First-principles data

C$_3$H$_5$LiO$_2$ in P2$_1$/c, monoclinic was studied in r²SCAN+rVV10 and r²SCAN, where its wavenumber of the most intense infrared band equals 1594 cm-1, its integrated molar absorption coefficient of the strongest IR band equals 622 km/mol, its total integrated IR intensity equals 2435 km/mol and its ω$_{LO}$,max equals 3112 cm-1.
Zn2Sn3O8 in P63mc was studied in r²SCAN, where its wavenumber of the most intense infrared band equals 443 cm-1, its integrated molar absorption coefficient of the strongest IR band equals 2534 km/mol, its total integrated IR intensity equals 7855 km/mol and its ω$_{LO}$,max equals 670 cm-1.
double perovskite Cl$_6$Cs$_2$FeNa in Fm$\bar{3}$m, cubic was studied in r²SCAN+U+rVV10 and HSE06, where its wavenumber of the most intense infrared band equals 265 cm-1, its integrated molar absorption coefficient of the strongest IR band equals 997 km/mol, its total integrated IR intensity equals 1670 km/mol and its ω$_{LO}$,max equals 309 cm-1.
Within r²SCAN and HSE06, IrK$_3$LiO$_4$ in C2/c, monoclinic is found to have a wavenumber of the most intense infrared band of 553 cm-1, an integrated molar absorption coefficient of the strongest IR band of 1808 km/mol, a total integrated IR intensity of 3914 km/mol and an ω$_{LO}$,max of 708 cm-1.
Ba2Cu2FeF12 in P-1 was studied in PBEsol+U, where its wavenumber of the most intense infrared band equals 414 cm-1, its integrated molar absorption coefficient of the strongest IR band equals 558 km/mol, its total integrated IR intensity equals 4087 km/mol and its ω$_{LO}$,max equals 682 cm-1.
Within r²SCAN+rVV10 and r²SCAN, CaO$_6$Te$_2$Zn in C2/c, monoclinic is found to have a wavenumber of the most intense infrared band of 684 cm-1, an integrated molar absorption coefficient of the strongest IR band of 1794 km/mol, a total integrated IR intensity of 5821 km/mol and an ω$_{LO}$,max of 812 cm-1.
AgF$_6$NiZn in C2/c, monoclinic was studied in r²SCAN+U and HSE06, where its wavenumber of the most intense infrared band equals 402 cm-1, its integrated molar absorption coefficient of the strongest IR band equals 495 km/mol, its total integrated IR intensity equals 2071 km/mol and its ω$_{LO}$,max equals 513 cm-1.
Within r²SCAN+U and HSE06, Bi2FeF8 in C2/m is found to have a wavenumber of the most intense infrared band of 143 cm-1, an integrated molar absorption coefficient of the strongest IR band of 790 km/mol, a total integrated IR intensity of 4211 km/mol and an ω$_{LO}$,max of 583 cm-1.
Within r²SCAN, GaO$_4$Sb in Cmmm, orthorhombic is found to have a wavenumber of the most intense infrared band of 445 cm-1, an integrated molar absorption coefficient of the strongest IR band of 1509 km/mol, a total integrated IR intensity of 4477 km/mol and an ω$_{LO}$,max of 796 cm-1.
BaCu2F6 in P21/m was studied in r²SCAN and HSE06, where its wavenumber of the most intense infrared band equals 456 cm-1, its integrated molar absorption coefficient of the strongest IR band equals 341 km/mol, its total integrated IR intensity equals 1756 km/mol and its ω$_{LO}$,max equals 548 cm-1.
Within r²SCAN, alpha-C$_3$Mg$_2$ is found to have a wavenumber of the most intense infrared band of 1753 cm-1, an integrated molar absorption coefficient of the strongest IR band of 3019 km/mol, a total integrated IR intensity of 6687 km/mol and an ω$_{LO}$,max of 1853 cm-1.
Within r²SCAN, La$_3$O$_6$Y in Ia$\bar{3}$, cubic is found to have a wavenumber of the most intense infrared band of 265 cm-1, an integrated molar absorption coefficient of the strongest IR band of 3918 km/mol, a total integrated IR intensity of 9055 km/mol and an ω$_{LO}$,max of 551 cm-1.
MnTaMoO6 in P42nm was studied in r²SCAN+U and HSE06, where its wavenumber of the most intense infrared band equals 492 cm-1, its integrated molar absorption coefficient of the strongest IR band equals 4596 km/mol, its total integrated IR intensity equals 16399 km/mol and its ω$_{LO}$,max equals 843 cm-1.
Within r²SCAN, xenotime ErPO4 is found to have a wavenumber of the most intense infrared band of 992 cm-1, an integrated molar absorption coefficient of the strongest IR band of 2142 km/mol, a total integrated IR intensity of 4680 km/mol and an ω$_{LO}$,max of 1191 cm-1.
AlAuSe$_2$ in Ibam, orthorhombic was studied in r²SCAN+rVV10 and r²SCAN, where its wavenumber of the most intense infrared band equals 335 cm-1, its integrated molar absorption coefficient of the strongest IR band equals 429 km/mol, its total integrated IR intensity equals 861 km/mol and its ω$_{LO}$,max equals 382 cm-1.
F$_6$MgTa in C2/m, monoclinic was studied in r²SCAN and HSE06, where its wavenumber of the most intense infrared band equals 539 cm-1, its integrated molar absorption coefficient of the strongest IR band equals 606 km/mol, its total integrated IR intensity equals 2552 km/mol and its ω$_{LO}$,max equals 669 cm-1.